Crystal & Space group & Theory & Mean distance from the Lu site to its first shell of neighbours [Å] \\
\hline
monoclinic KLu$_2$NbO$_6$ & C2/m & r²SCAN & 2.336 \\